DFT results

DFT-PBEsol run on ScCo3B2 (space group P6/mmm), +1.5% biaxial strain in the (11-20) plane finished: density of states within about 0.2 eV of the Fermi level = 0.593 states/eV per atom
PW91 run on CTa2 (space group P-3m1), on the lattice of CV2 finished: density of states within about 0.2 eV of the Fermi level = 0.375 states/eV per atom, mean Fermi velocity = 5.112 10⁵ m/s
DFT-PBEsol run on FeCo2PdB4 (space group Pm) (remark: doubtful) finished: density of states within about 0.2 eV of the Fermi level = 0.238 states/eV per atom
DFT-r2SCAN run on rhombohedral GaCu2Sr (space group R-3m, rhombohedral), +1% uniaxial strain along [0001] finished: density of states within about 0.2 eV of the Fermi level = 0.444 states/eV per atom, mean Fermi velocity = 6.635 10⁵ m/s, energy relative to the unstrained cell = 0.566 meV/atom, uniaxial stress, positive in tension = 0.979 GPa
DFT-r2SCAN run on monoclinic Nb4Ta2C3 (space group C2/m, monoclinic), C2/m order with 50% unlike pairs finished: density of states within about 0.2 eV of the Fermi level = 0.270 states/eV per atom
PW91 run on monoclinic Ni2Pd2SiGe3 (space group Pm, monoclinic), +3% biaxial strain in the (001) plane finished: density of states within about 0.2 eV of the Fermi level = 0.323 states/eV per atom, energy relative to the unstrained cell = 12.28 meV/atom, mean in-plane stress, positive in tension = 4.392 GPa
DFT (LDA) run on cubic NiCrLa2O6 (space group Fm-3m, cubic) finished: density of states within about 0.2 eV of the Fermi level = 0.651 states/eV per atom, spin polarisation near the Fermi level = 99.45 %, largest spin moment on one atom = 1.790 μB
optB88-vdW run on TaTi3Si4 (space group Pmmm) finished: density of states within about 0.2 eV of the Fermi level = 0.578 states/eV per atom
DFT-PBEsol run on MoWTe4, atomically thin sheet finished: density of states within about 0.2 eV of the Fermi level = 0.196 states/eV per atom
DFT (LDA) run on monoclinic CuAu2Co (space group C2/m, monoclinic), +2% biaxial strain in the (100) plane, other dimensions held finished: density of states within about 0.2 eV of the Fermi level = 1.140 states/eV per atom, mean Fermi velocity = 2.464 10⁵ m/s, spin polarisation near the Fermi level = -74.07 %, largest spin moment on one atom = 1.668 μB
rev-vdW-DF2 run on trigonal Ge2SbGaTe5 (space group P3m1, trigonal) finished: density of states within about 0.2 eV of the Fermi level = 0.305 states/eV per atom
DFT-r2SCAN run on cubic PbCuCoMn (space group F-43m, cubic) finished: density of states within about 0.2 eV of the Fermi level = 0.535 states/eV per atom, mean Fermi velocity = 4.527 10⁵ m/s, spin polarisation near the Fermi level = -49.16 %, largest spin moment on one atom = 3.779 μB
DFT-PBEsol run on monoclinic Al2Ga2N3Sb (space group Pm, monoclinic) finished: density of states within about 0.2 eV of the Fermi level = 0.106 states/eV per atom
rev-vdW-DF2 run on orthorhombic Pb2AlPd3Br2 (space group Imm2, orthorhombic) finished: density of states within about 0.2 eV of the Fermi level = 0.351 states/eV per atom
DFT-r2SCAN run on monoclinic Ni2Pt2GeSi3 (space group Pm, monoclinic) finished: density of states within about 0.2 eV of the Fermi level = 0.321 states/eV per atom
DFT-PBE run on orthorhombic Mo3TiN2 (space group Imm2, orthorhombic), +2.25% shear strain between [010] and [100] finished: density of states within about 0.2 eV of the Fermi level = 0.386 states/eV per atom
DFT-PBE run on rhombohedral AgAsSe2 (space group R-3m, rhombohedral) finished: density of states within about 0.2 eV of the Fermi level = 0.100 states/eV per atom
DFT-PBEsol run on cubic AgMo3 (space group Pm-3m, cubic) finished: density of states within about 0.2 eV of the Fermi level = 0.602 states/eV per atom, mean Fermi velocity = 6.356 10⁵ m/s, Drude plasma energy (mean over directions) = 6.798 eV, resistivity times mean free path, ρλ (mean over directions) = 7.380 10⁻¹⁶ Ω m², shear modulus (Hill average) = 96.98 GPa, Young's modulus (Hill average) = 257.0 GPa
DFT-PBEsol run on monoclinic AlGa2NAs2 (space group Cm, monoclinic) finished: density of states within about 0.2 eV of the Fermi level = 0.035 states/eV per atom
r2SCAN+rVV10 run on VZr2Se6 (space group P-3m1) finished: density of states within about 0.2 eV of the Fermi level = 0.282 states/eV per atom, spin polarisation near the Fermi level = 69.56 %, largest spin moment on one atom = 1.497 μB
DFT-PBE run on orthorhombic Ni3CoO4 (space group Cmmm, orthorhombic), +3% uniaxial strain along [001], other dimensions held finished: density of states within about 0.2 eV of the Fermi level = 0.588 states/eV per atom, spin polarisation near the Fermi level = -37.83 %, largest spin moment on one atom = 2.490 μB, energy relative to the unstrained cell = 5.247 meV/atom, uniaxial stress, positive in tension = 6.375 GPa
DFT-PBEsol run on K2Sn2CS (space group P3m1), +4.5% shear strain between [1-100] and [0001] finished: density of states within about 0.2 eV of the Fermi level = 0.726 states/eV per atom
WC run on orthorhombic ZnTi3 (space group Pmm2, orthorhombic), +1.5% biaxial strain in the (001) plane finished: density of states within about 0.2 eV of the Fermi level = 1.045 states/eV per atom, mean Fermi velocity = 1.464 10⁵ m/s, energy relative to the unstrained cell = 4.281 meV/atom, mean in-plane stress, positive in tension = 2.847 GPa
DFT-PBEsol run on Ge2P2Te, atomically thin sheet, +1.2% biaxial strain in its plane (remark: doubtful) finished: density of states within about 0.2 eV of the Fermi level = 0.374 states/eV per atom